First-principles data

orthorhombic CdHg3STe3 (Amm2, no. 38), As replacing S, 1 out of 4 / DFT (LDA) / calculated HOMO-LUMO gap 0.000 eV
monoclinic ordered Sn0.5Ge0.5 (P21, no. 4), neutral Ge vacancy defect (site 1 of 3), 24-atom supercell / DFT-HSE06 / calculated HOMO-LUMO gap 0.000 eV
trigonal strontium calcium copper arsenide SrCaCu2As2 (P-3m1, no. 164) / mBEEF / calculated HOMO-LUMO gap 0.192 eV
rhombohedral In3Ga4PAs6 (R3m, no. 160) / r2SCAN-L / calculated HOMO-LUMO gap 0.084 eV